DFT results

1T-PdTe2 | vdW-DF-cx | magnetic moment per atom 0.00 Bohr magnetons per atom
NaCo3O6 (space group Cmcm) | r2SCAN meta-GGA | formation enthalpy -1.34 eV/atom
Cs3RbBr4 (space group R-3m) | HSEsol | computed band gap 5.52 eV
Li3AuO3 (space group P42/mnm) | r2SCAN+rVV10 | bulk modulus B 84 GPa
Cs2MnO3 (space group Cmcm) | r2SCAN+U | magnetic moment per atom 0.00 Bohr magnetons per atom
Au2IBr (space group R3) | rev-vdW-DF2 | average volume per atom 32.4 A^3/atom
Na2HgPdF6 (space group P21/c) | r2SCAN meta-GGA | formation enthalpy -2.08 eV/atom
Li3Mn2In3O8 (space group P-4m2) | r2SCAN+U | magnetic moment per atom 0.00 Bohr magnetons per atom
imiterite Ag2HgS2 | r2SCAN meta-GGA | formation enthalpy -0.16 eV/atom
La2SnTe3 (space group P21/m) | r2SCAN+rVV10 | average volume per atom 31.7 A^3/atom
Na3Ni11Co3O28 (space group P1) | r2SCAN+rVV10 | mass per unit volume 4.77 g/cm^3 | energy relative to competing phases 11 meV/atom | energy of cohesion 4.54 eV/atom
Zr2Be3Si (space group P6/mmm) | r2SCAN meta-GGA | average volume per atom 14.1 A^3/atom
K7As3 (space group P63/mmc) | HSE06 hybrid DFT | computed band gap 0.34 eV
CaHgO2 (space group R-3m) | HSEsol | formation enthalpy -1.82 eV/atom
CaTaF7 (space group Cmcm) | HSE06 hybrid DFT | average volume per atom 17.6 A^3/atom
TlCu(SeO4)(OH) (space group P21/m) | r2SCAN+rVV10 | formation enthalpy -0.89 eV/atom
Eu2Ir9B6 (space group P6/mmm) | r2SCAN meta-GGA | magnetic moment per atom 0.77 Bohr magnetons per atom
Ti2B2N (space group R-3m) | DFT (PBE) | mass per unit volume 4.84 g/cm^3 | energy relative to competing phases 66 meV/atom | energy of cohesion 6.93 eV/atom | total DOS at the Fermi energy 0.38 per eV per atom
Na2SrC (space group Fm-3m) | r2SCAN+rVV10 | computed Eg^dir 0.18 eV
YCo2O4 (space group I41/a) | r2SCAN meta-GGA | formation enthalpy -2.13 eV/atom
Cs3FeO3 (space group P-62m) | r2SCAN meta-GGA | mass per unit volume 4.80 g/cm^3 | energy of cohesion 3.60 eV/atom
NiMnAc2O6 (space group R-3) | PBE+U | average volume per atom 12.6 A^3/atom
CaRhIn (space group Pnma) | r2SCAN meta-GGA | mass per unit volume 6.54 g/cm^3 | energy of cohesion 3.92 eV/atom | total DOS at the Fermi energy 0.51 per eV per atom
YNi4B (space group P6/mmm) | DFT (PBEsol) | average volume per atom 12.0 A^3/atom